one-shot HSE06 on r2SCAN+rVV10 orbitals and geometries predicts that a t-Hf0.5Zr0.5O2 (101) slab in vacuum (P42/nmc, 6 cation layers) (indexed on a 3.6 × 3.6 × 5.2 Å cell, Hf and Zr in alternate planes, bare, doped with 1 N for O and 1 F for O per 45 Å² cell, dopants in the outermost cation layer) (remark: not checked against measurements; the doped film is only metastable) has a solution energy (taking up HF and NH3 and giving off H2O) of 0.891 eV per N.